the gas-phase abstraction SnCl2 + CH3 → SnCl + CH3Cl / CCSD(T)//ωB97X-D3(BJ) (remark: the same calculation in ωB97M-V missed its lab check on activation energies; a large T1 diagnostic; its basis overbinds saddles with such heavy atoms, so the barrier is probably too low) / enthalpy of activation at 298 K (doublet pathway, from separated reactants): 78.3 kJ mol⁻¹
gas-phase oxidative addition Cu(hfac) + CH3OH → CuH(CH3O)(hfac), hfac: hexafluoroacetylacetonate / ωB97M-V//ωB97X-D3(BJ) (remark: this method missed its lab check on activation energies; the saddle lies below the product) / enthalpic barrier at 298 K from infinitely separated reactants along the singlet reaction path: 124.3 kJ mol⁻¹
the gas-phase addition OsO4 + HF → OsO3(OH)F / CCSD(T)//ωB97X-D3(BJ) (remark: not checked against measurements; its basis overbinds saddles with such heavy atoms, so the barrier is probably too low) / enthalpic barrier at 298 K from infinitely separated reactants along the singlet reaction path: 91.3 kJ mol⁻¹
gas-phase formation of TaBr3I2 and HBr from TaBr4I and HI by protonolysis / ωB97M-V//ωB97X-D3(BJ) (remark: this method missed its lab check on activation energies) / enthalpic barrier at 298 K from infinitely separated reactants along the singlet reaction path: 27.4 kJ mol⁻¹
gas-phase protolysis MoH2(EtCp)2 + CH3OH → MoH2(CH3O)(EtCp) + EtCpH, EtCpH: 1-ethylcyclopentadiene / ωB97M-V//ωB97X-D3(BJ) (remark: this method missed its lab check on activation energies; part of the path wasn't followed, so the barrier may be higher) / enthalpic barrier at 298 K from infinitely separated reactants along the singlet reaction path: 164.8 kJ mol⁻¹
the gas-phase protolysis NbCl5 + HBr → NbBrCl4 + HCl / CCSD(T)//ωB97X-D3(BJ) (remark: the same calculation in ωB97M-V missed its lab check on activation energies; its basis overbinds saddles with such heavy atoms, so the barrier is probably too low) / enthalpic barrier at 298 K from infinitely separated reactants along the singlet reaction path: 16.8 kJ mol⁻¹
gas-phase oxidative addition Rh(hfac)(CO) + CH3OH → RhH(CH3O)(hfac)(CO), hfac: hexafluoroacetylacetonate / r2SCAN-D4//ωB97X-D3(BJ) (remark: the same calculation in ωB97M-V missed its lab check on activation energies) / enthalpic barrier at 298 K from infinitely separated reactants along the singlet reaction path: -29.8 kJ mol⁻¹
metathesis reaction RhCl3 + SiH(CH3)3 → RhHCl2 + SiCl(CH3)3 in the gas phase / PW6B95-D3(BJ)//ωB97X-D3(BJ) (remark: not checked against measurements; a ground state's spin is unsure) / enthalpy of activation at 298 K (triplet pathway, from separated reactants): -81.4 kJ mol⁻¹
the gas-phase protolysis SiCl3F + HCl → SiCl4 + HF / PBE0-D3(BJ)//ωB97X-D3(BJ) (remark: the same calculation in ωB97M-V missed its lab check on activation energies) / enthalpic barrier at 298 K from infinitely separated reactants along the singlet reaction path: 160.4 kJ mol⁻¹
gas-phase formation of NiBrCl and HCl from NiCl2 and HBr by protonolysis / r2SCAN-D4//ωB97X-D3(BJ) (remark: the same calculation in ωB97M-V missed its lab check on activation energies; the saddle lies below the separated products) / enthalpy of activation at 298 K (triplet pathway, from separated reactants): -41.2 kJ mol⁻¹
gas-phase formation of TaCl2F3 and HF from TaClF4 and HCl by protonolysis / PBE0-D3(BJ)//ωB97X-D3(BJ) (remark: the same calculation in ωB97M-V missed its lab check on activation energies; the saddle lies below the separated products) / enthalpic barrier at 298 K from infinitely separated reactants along the singlet reaction path: 12.9 kJ mol⁻¹
formation of Ti(N(CH3)2)(CH3)Cl2 and SiH3Cl from Ti(CH3)Cl3 and SiH3N(CH3)2 by gas-phase ligand exchange / PW6B95-D3(BJ)//ωB97X-D3(BJ) (remark: not checked against measurements) / enthalpic barrier at 298 K from infinitely separated reactants along the singlet reaction path: 26.5 kJ mol⁻¹
metathesis reaction AlHCl2 + SiH4 → AlH2Cl + SiH3Cl in the gas phase / PW6B95-D3(BJ)//ωB97X-D3(BJ) (remark: not checked against measurements; the saddle lies below the separated products) / enthalpic barrier at 298 K from infinitely separated reactants along the singlet reaction path: 67.5 kJ mol⁻¹
the gas-phase abstraction Ir(EtCp)(CO)2 + NH2 → Ir(cyclo[C(CH2CH2)CHCHCHCH])(CO)2 + NH3 / r2SCAN-D4//ωB97X-D3(BJ) (remark: the same calculation in ωB97M-V missed its lab check on activation energies) / enthalpy of activation at 298 K (doublet pathway, from separated reactants): 7.5 kJ mol⁻¹
the gas-phase oxidative addition Ir(EtCp)(CO) + SiH4 → IrH(EtCp)(SiH3)(CO) / r2SCAN-D4//ωB97X-D3(BJ) (remark: the same calculation in ωB97M-V missed its lab check on activation energies; strong spin-orbit coupling is left out) / enthalpy of activation at 298 K (triplet pathway, from separated reactants): -2.5 kJ mol⁻¹
metathesis reaction TaH2(CH3O)3 + AlH3 → TaH3(CH3O)2 + AlH2(CH3O) in the gas phase / ωB97M-V//ωB97X-D3(BJ) (remark: not checked against measurements; the saddle lies below the separated products) / enthalpic barrier at 298 K from infinitely separated reactants along the singlet reaction path: -109.7 kJ mol⁻¹
gas-phase reaction MoCl5 + SiH3OH → Mo(OSiH3)Cl4 + HCl, second reactant: a molecular model of a lone silanol, in its smallest model; surface modeled: silica / CCSD(T)//ωB97X-D3(BJ) (remark: not checked against measurements; its basis overbinds saddles with such heavy atoms, so the barrier is probably too low) / enthalpy of activation at 298 K (doublet pathway, from separated reactants): 7.8 kJ mol⁻¹
gas-phase allyl/chloride exchange between (C5H5)Ni(C3H5) and SiCl4, forming (C5H5)NiCl and SiCl3CH2CHCH2 / PBE0-D3(BJ)//ωB97X-D3(BJ) (remark: not checked against measurements; part of the path wasn't followed, so the barrier may be higher) / enthalpic barrier at 298 K from infinitely separated reactants along the singlet reaction path: 115.8 kJ mol⁻¹
gas-phase protolysis MgCp2 + HCOOH → Mg(HCOO)Cp + CpH / PBE0-D3(BJ)//ωB97X-D3(BJ) (remark: the same calculation in ωB97M-V missed its lab check on activation energies) / enthalpic barrier at 298 K from infinitely separated reactants along the singlet reaction path: -31.1 kJ mol⁻¹
formation of W(CH2)(CH3)5 and H2 from W(CH3)6 and a free H atom via gas-phase abstraction / PBE0-D3(BJ)//ωB97X-D3(BJ) (remark: the same calculation in ωB97M-V missed its lab check on activation energies) / enthalpy of activation at 298 K (doublet pathway, from separated reactants): 8.4 kJ mol⁻¹
gas-phase abstraction Ru(dmbd)(CO)3 + Br → Ru(CH3C(CH2)C(CH2)CH2)(CO)3 + HBr, dmbd: 2,3-dimethylbutadiene / ωB97M-V//ωB97X-D3(BJ) (remark: this method missed its lab check on activation energies; the saddle lies below the separated products) / enthalpy of activation at 298 K (doublet pathway, from separated reactants): 26.8 kJ mol⁻¹
gas-phase formation of TiBrCl3 and HBr from TiBr2Cl2 and HCl by protonolysis / CCSD(T)//ωB97X-D3(BJ) (remark: the same calculation in ωB97M-V missed its lab check on activation energies; its basis overbinds saddles with such heavy atoms, so the barrier is probably too low) / enthalpic barrier at 298 K from infinitely separated reactants along the singlet reaction path: 60.3 kJ mol⁻¹
gas-phase abstraction Cu(hfac)(cod) + H → Cu(cyclo[CH2CH2CHCHCH2CHCHCH])(hfac) + H2, cod: 1,5-cyclooctadiene, hfac: hexafluoroacetylacetonate / r2SCAN-D4//ωB97X-D3(BJ) (remark: the same calculation in ωB97M-V missed its lab check on activation energies) / enthalpy of activation at 298 K (doublet pathway, from separated reactants): -16.7 kJ mol⁻¹
gas-phase abstraction Cu(P(CH3)3)(acac) + O → Cu(CH3C(O)CHC(CH2)O)(P(CH3)3) + OH, acac: acetylacetonate / ωB97M-V//ωB97X-D3(BJ) (remark: this method missed its lab check on activation energies; the saddle lies below the separated products) / enthalpy of activation at 298 K (triplet pathway, from separated reactants): -36.2 kJ mol⁻¹